r²SCAN gives an O vacancy with added F near the interface of amorphous Al2O3 on amorphous InGaZn4O7 (6.4 Å into the amorphous InGaZn4O7 from interface 1) (remark: one site in one model; a lower structure may be missing; not checked against measurements) a binding energy (positive if bound) relative to interstitial F 7.0 Å into the amorphous InGaZn<sub>4</sub>O<sub>7</sub>, Fermi level at the VBM of amorphous InGaZn<sub>4</sub>O<sub>7</sub> of 1.35 eV and a binding energy (positive if bound) relative to interstitial F 7.0 Å into the amorphous InGaZn<sub>4</sub>O<sub>7</sub>, Fermi level at mid-gap of amorphous InGaZn<sub>4</sub>O<sub>7</sub> of 1.35 eV.